Computed values

silver lead gold chloride Ag₂PbAuCl₆ [P-1] by HSE → computed least direct gap 1.57 eV, computed band gap with spin-orbit coupling 1.51 eV
MgAl2(AsO4)2(OH)2·8H2O [P-1] by GW (G₀W₀@r²SCAN) → computed least direct gap 8.04 eV, quasiparticle weight at valence top 0.80, quasiparticle weight at conduction bottom 0.86, computed band gap with spin-orbit coupling 7.96 eV, computed least direct gap with spin-orbit coupling 8.04 eV
rubidium manganese hydride Rb₃MnH₈ [P6₃mc] by HSE → computed least direct gap 3.52 eV
AuBF₅ [P4/n] by r²SCAN → computed least direct gap 0.97 eV, computed band gap with spin-orbit coupling 0.76 eV
K₃Sb₂Cl₉ [P-3m1] by HSE → computed least direct gap 2.89 eV, computed band gap with spin-orbit coupling 2.50 eV, computed least direct gap with spin-orbit coupling 2.69 eV
TlCsCO₃ [C2/m] by HSE → computed least direct gap 4.18 eV, computed band gap with spin-orbit coupling 4.06 eV, computed least direct gap with spin-orbit coupling 4.09 eV
yttrium bismuth oxide YBi₃O₆ [R-3] by HSE → computed least direct gap 3.61 eV, computed band gap with spin-orbit coupling 3.21 eV, computed least direct gap with spin-orbit coupling 3.33 eV
SrAs3 [C2/m] by HSE → computed least direct gap 0.60 eV, computed band gap with spin-orbit coupling 0.39 eV, computed least direct gap with spin-orbit coupling 0.59 eV